Calculated properties

compound & case & method & remark & result \\
\hline
Si–N bond cleavage in Si(OSiH3)2(OH)-NHSiH3 (silicon oxynitride cluster model) via acid hydrolysis with H3O⁺ in water & plus 3 explicit H2O, etchant conc. 1 M, proceeding associatively & PBE0-D3(BJ)/SMD//B3LYP-D4 & this method missed its lab check; the change with temperature is unreliable; ωB97M-V's Si-N barriers are far below those from measured etch rates & log10(k_Eyring/s⁻¹) per bond at 80 °C with 1 mol/L etchant 3.2; log10(k_Eyring/s⁻¹) per bond at 160 °C with 1 mol/L etchant 3.1 \\
InGaZnO4 (amorphous, low density, 4.75 g/cm³) & O atom (bonded to 1 In, 1 Ga and 1 Zn; 3.17 Å from the defect) at an O vacancy (charge +2; the missing O was bonded to 1 In and 2 Ga; nearest metals In at 2.5 Å, Ga at 2.6 Å, Ga at 2.8 Å, Zn at 3.3 Å and Zn at 3.3 Å) & DFT-r2SCAN & such values missed their lab check; a learned potential made the glass & ¹⁷O quadrupole coupling constant (C_Q) 5.81 MHz; electric-field-gradient (EFG) asymmetry η 0.32 \\
the gas-phase dissociative electron attachment e⁻ + TeHBr → TeBr + H⁻ & - & PBE0-D3(BJ)//ωB97X-D3(BJ) & not checked against measurements & thermodynamic threshold energy at 0 K 1.89 eV \\
5-atom Cu cluster on Ru(0001), with a full layer of H in fcc hollows & lowest-energy structure found, unreacted with the surface & RPBE & the same calculation in r2SCAN+rVV10 missed its lab check; rests on an intact structure that is metastable against reacting with the surface & binding energy of one atom to the rest of the adsorbed cluster, relative to an isolated adatom (positive if bound) 0.40 eV; fragmentation energy, N → 3 + 2 atoms, both fragments adsorbed 0.76 eV \\
carbon occupying one chlorine site in a single layer of β-ZrNCl in vacuum & - & DFT-HSE06 & such values missed their lab check & (2+/+) level relative to the valence band maximum 0.67 eV; (2+/+) level's depth below the conduction band minimum 2.22 eV; (+2/+1) charge transition level relative to the vacuum level -6.76 eV; (+/0) level relative to the valence band maximum 2.06 eV; (+/0) level's depth below the conduction band minimum 0.83 eV; (+1/0) charge transition level relative to the vacuum level -5.37 eV \\
the gas-phase reaction SiHMe(OEt)2 + H2O → SiHMe(OH)(OEt) + EtOH & - & ωB97M-V//PBE0-D3(BJ) & not checked against measurements; the barrier from the reactants' complex may be much higher & apparent enthalpy barrier of the single step at 298 K, relative to infinitely separated reactants 88.8 kJ mol⁻¹; activation Gibbs energy ΔG‡ at 298 K and 1 bar for a single step, with separated reactants as the zero of energy 139 kJ mol⁻¹; activation Gibbs energy ΔG‡ at 500 K and 1 bar for a single step, with separated reactants as the zero of energy 173 kJ mol⁻¹; activation Gibbs energy ΔG‡ at 700 K and 1 bar for a single step, with separated reactants as the zero of energy 207 kJ mol⁻¹ \\
wurtzite ZnO with Na on 4.17% of the cation sites and compensating vacancies on 2.08% of the O sites & stress-free, one quasi-random Zn46Na2O47 cell, single domain & DFT-r2SCAN & not checked against measurements & piezoelectric stress constant e33 1.25 C m⁻²; piezoelectric stress constant e31 -0.61 C m⁻²; piezoelectric stress constant e15 -0.47 C m⁻²; thin-film piezoelectric stress constant e31,f (clamped) -1.28 C m⁻² \\
third transition state in the aqueous cleavage of the Ge-Ge bond of GeH(GeH3)F-GeH3 (a cluster model of germanium) by water & 3 further explicit waters, in pure water, associative path; at this point: H transfer & ωB97M-V/SMD//B3LYP-D4 & - & IAO charge on the central Ge atom 1.09 e; intrinsic atomic orbital (IAO) charge of the departing germanium -0.19 e \\
the gas-phase dissociative electron attachment e⁻ + SnHBr → SnBr + H⁻ & - & PBE0-D3(BJ)//ωB97X-D3(BJ) & not checked against measurements & thermodynamic threshold energy at 0 K 1.82 eV \\
gas-phase reaction SnH3(NH2) → SnH2 + NH3 & - & ωB97M(2)//PBE0-D3(BJ) & not checked against measurements & ΔH‡ (298 K), one step 211.4 kJ mol⁻¹ \\
H-passivated Ge(100)-2×1 surface made up of H–Ge–Ge–H dimers & band of the bend of GeH bonded to three Ge (6 modes per cell) at the reacting site after the step Ge-H* + Hf(NMe2)4 → Ge-Hf(NMe2)3* + HNMe2, computational cell 1.3 nm² in area & DFT-PBEsol & not checked against measurements; the product may have lower forms & out-of-plane IR intensity per cell 1.1 km/mol \\
amorphous Al2O3 with 7.2 OH groups/nm² & N atom (in C6H19AlN3; bonded to H, 2 C and Al; donating an H bond to O) of reacted Al(NMe2)3 (turned into C6H19AlN3 (with H from the slab, on Al and O)), surface coverage 0.90 nm⁻² & HSE06 ΔSCF on r2SCAN+rVV10 geometries & not checked against measurements; one small patch, and a learned potential made the glass; the surface is metastable, as it has a lower form; other products may be lower & N 1s BE shift referenced to N with 2 C and one Al as bonded neighbours in Al(NMe2)3 vapour 2.63 eV \\